First-principles data

Within r2SCAN+D3(BJ), RbNaMgO2 (C2/c) is found to have a cell volume per atom of 16 Å^3/atom.

Within GGA-PBEsol, Ga5NAs4 (I-4) is found to have a hole effective mass (harmonic mean over directions) of 0.074 m_e, a shear modulus (VRH average) of 49.09 GPa, a Hill-averaged Young's modulus of 123.0 GPa, a C11 of 138.6 GPa and a C12 of 49.09 GPa.